Within HSE06 + spin-orbit coupling, p-type carriers in Hf$_2$TiPt$_4$Sb$_4$ (I$\bar{4}$2m) is found to have a S at carrier concentration 1e+18 cm⁻³ and T = 300 K of 555 uV/K, a S at carrier concentration 1e+19 cm⁻³ and T = 300 K of 358 uV/K, a S at carrier concentration 1e+20 cm⁻³ and T = 300 K of 171 uV/K and a S at carrier concentration 1e+21 cm⁻³ and T = 300 K of 50 uV/K.